DFT results

Task: estimate the r2SCAN result for W4Mo3N7 (P-6m2) (+2.4% biaxial strain in the (11-20) plane, other dimensions held).
Answer: density of states within about 0.4 eV of the Fermi energy 0.578 states/eV per atom, E_strained − E_unstrained 30.79 meV atom⁻¹ and average in-plane stress (tensile positive) 19.07 GPa

Task: estimate the rSCAN result for TiTaC (Imma, no. 74).
Answer: density of states within about 0.4 eV of the Fermi energy 0.570 states/eV per atom